First-principles data

At the r²SCAN level, Sc8As4S3 (C2/m) (remark: metallic, and in good metals electrons carry most of the heat) shows an electronic thermal conductivity κ_e at 300 K estimated using the Wiedemann-Franz law of 16 W m-1 K-1, a Pugh's ratio B/G of 1.50, a longitudinal sound velocity of 6.33 km/s, a transverse sound velocity of 3.76 km/s, a v_m of 4.17 km/s, a Debye temperature θ_D of 456 K and an amorphous limit of the lattice thermal conductivity of 1.0 W m-1 K-1.
At the r²SCAN level, Y3Mg2Al (P-3m1, No. 164) (remark: metallic, and in good metals electrons carry most of the heat) shows an electronic thermal conductivity κ_e at 300 K estimated using the Wiedemann-Franz law of 18 W m-1 K-1, a Pugh's ratio B/G of 1.51, a longitudinal sound velocity of 5.16 km/s, a transverse sound velocity of 3.06 km/s, a v_m of 3.39 km/s, a Debye temperature θ_D of 341 K and an amorphous limit of the lattice thermal conductivity of 0.72 W m-1 K-1.